With PBEsol ΔSCF on r²SCAN+rVV10 geometries, we obtain for an N atom (bonded to 2 C and Hf, and to Hf of the surface; N-C 1.47 to 1.48 Å, N-Hf 2.52 Å, N-surface Hf 2.18 Å) of intact adsorbed HfCp(NMe2)3 on clean monoclinic HfO2(001) surface (adsorption density 0.95 nm⁻²) (remark: its lab check passed, but had no case like this; the surface is metastable, as it has a lower form; partly dissociated, with a bond stretched by over 18%; a bond of the surface opens) a core-level N 1s binding energy (from the vacuum level of the adsorbate-free surface, calibrated to one measured line) of 403.73 eV.
With HSE06 ΔSCF on r²SCAN+rVV10 geometries, we obtain for a surface N atom (bonded to 2 Si, and to C of the adsorbate; 0.2 Å below the adsorbate-free surface's top heavy atom) beside reacted hexafluorobutadiene (split into C2F3 (on N and Si), C2F2 (on N and Si) and F (on Si)) on beta-Si3N4 (0001) (clean surface) (adsorption density 0.67 nm⁻²) (remark: its lab check passed, but had no case like this; the surface is metastable, as it has a lower form; other products may be lower; less sure, as electrons probably drifted into a level that the hole pulls down) a core-level N 1s binding energy (from the vacuum level of the adsorbate-free surface, calibrated to one measured line) of 405.68 eV and a core-level N 1s binding-energy shift (relative to the substrate's own line) of 3.03 eV.